Simulation summary

With DD-r2SCAN, we obtain for a defect pair of a N-for-O substitution and a N-for-O substitution (N_O–N_O) in monoclinic hafnia (space group P2_1/c, #14) (first O site 3-coordinate by Hf, mean 2.08 Å, second O site 3-coordinate by Hf, mean 2.08 Å, spin-only moments 1 μB (charge +1) and 0 μB (charge 0)) (remark: it has rearranged away from the named sites; one charge is never the lowest (negative U); the host also self-traps holes; such values missed their lab check) a classical (Franck-Condon) emission energy for radiative hole capture at charge 0 of 1.87 eV and a vertical photoionisation energy for hole release from charge state +1 of 4.69 eV.
Calculations on gaseous TeO3 (name: tellurium trioxide) with binary-encounter-Bethe (BEB) theory on G0W0 levels//ωB97X-D3(BJ) (remark: not checked against measurements) yield a σ_ion (total, electron impact, 200 eV) of 7.06 Å², a σ_ion (total, electron impact, 500 eV) of 4.35 Å² and a σ_ion (total, electron impact, 1000 eV) of 2.69 Å².
With HSE06 on r2SCAN geometries, we obtain for an O atom (bonded to 1 In, 1 Ga and 1 Zn; 3.18 Å from the defect) at an O vacancy holding one H (charge -1; as H on metal; the missing O was bonded to 1 In, 1 Ga and 2 Zn; nearest metals Ga at 2.0 Å, Zn at 2.1 Å, Zn at 2.1 Å, In at 2.5 Å and Ga at 3.3 Å) in a-In–Ga–Zn–O with cation ratio In:Ga:Zn = 3:1:2 (remark: such values missed their lab check; a learned potential made the glass; it may ionize in a larger cell; metals trap two of the electrons, and in HSE06 such forms are almost never as stable as charge +1) a ¹⁷O C_Q of 4.77 MHz.
Calculations on the reaction Cu(hfac)2* → Cu(CF3C(O)CC(CF3)O)(hfac)* + H* on Al-terminated θ-CuAl2(001) precovered with 10.9 H per nm² (1.83 nm² cell, hfac: hexafluoroacetylacetonate) with harmonic transition-state theory on rev-vdW-DF2 (remark: this method missed its lab check on clean surfaces' barriers; the surface itself rearranges; the layer rearranges into a higher form than its reference, and a lower one may exist; it may split as it lands; the barrier may be too high, as the path starts above the reactants' lowest state; a lower path, on which other bonds change too, may exist; may be too fast, as any rise to the separated fragments isn't counted; further bonds break past the saddle) yield a 200 °C forward rate constant, log10(k/s⁻¹) of -22.0, a 300 °C forward rate constant, log10(k/s⁻¹) of -15.7 and a 400 °C forward rate constant, log10(k/s⁻¹) of -11.2.